{"compound": "low-density non-crystalline InGaZnO4 (mass density 4.75 g/cm³)", "system": "Ga atom (with a share of the trapped electrons; neighbours O at 1.89, 1.90 and 2.03 Å; nearest metal In at 2.71 Å; 2.91 Å from the defect) at an O vacancy holding one H (charge -1; as H on metal; the missing O was bonded to 2 Ga and 1 Zn; nearest metals Zn at 1.7 Å, Ga at 1.7 Å, Ga at 2.9 Å, Ga at 3.5 Å and In at 3.8 Å)", "method": "HSE06 on r2SCAN geometries", "remark": "such values missed their lab check; a learned potential made the glass; metals trap two of the electrons, and in HSE06 such forms are almost never as stable as charge +1; the sign means little, as η is near 1", "C_Q(⁷¹Ga) [MHz]": 18.6, "asymmetry parameter of the nuclear quadrupole interaction": 0.95}